First-principles data

Crystal & Symmetry & Case & Method & Remark & Result \\
\hline
tetragonal AlPtY₂ & P4/mmm, tetragonal & - & GGA-PBEsol & - & atomic volume 21.6 Å³/atom \\
triclinic GaAlInAs₂Sb & P1, triclinic & - & DFT-LDA & doubtful: it includes the strain energy of another functional's geometry & mixing energy relative to InAl₂As₂Sb and InGa₂As₂Sb in the Cm structure 2.104 meV per atom \\
SnTe2 & Pa-3 & Sb substituting for Te, 1 in 16 & r²SCAN & - & lattice parameter a 7.571 angstrom; avg. dopant–NN distance (4 neighbors) 2.996 angstrom; per-atom volume change ΔV/V0 -1.376 % \\
Be6SeS5 & P31m & - & sX-LDA & - & average electron effective mass 0.51 m_0 \\
tetragonal CuCsF₃ & P4/mbm, tetragonal & (100) face, 6.4-Å-thick slab & r2SCAN+rVV10 & - & magnetic moment per atom 0.20 Bohr magnetons per atom \\
tetragonal AlAu₂Pd₂ & I4/mmm, tetragonal & - & r²SCAN & - & lattice parameter a 2.945 angstrom; c-axis length 18.00 angstrom \\
rhombohedral Sn₆GaIn₈ & R3̄, rhombohedral & - & GGA-PBEsol & - & atomic volume 26.0 Å³/atom \\
rhombohedral CuAuRh₂Mg₄ & R3̄m, rhombohedral & neutral Rh(Cu) center, 32-atom simulation cell, with respect to the elemental phases & GGA-PBEsol & - & formation enthalpy -0.99 eV \\
rhombohedral HgCa₂I₄ & R3̄m, rhombohedral & nanosheet, 2-layer & DFT-LDA & - & ionisation energy 6.37 eV \\
zincblende BeSe & - & Ge(Se) center, 1/27 substitution & HSE & doubtful: it includes the strain energy of another functional's geometry & substitution energy E_sub 5.12 eV \\
tetragonal Ag₅Pt₄ & I4/mmm, tetragonal & (110) face, 12.0-Å-thick slab & PET-OMAD-S (machine-learned potential) & - & surface energy 1.78 J/m² \\
trigonal In₂AgSc₃ & P3̄m1, trigonal & (101̄0) face, 12.8-Å-thick slab & r2SCAN+rVV10 & - & surface energy 1.39 J/m² \\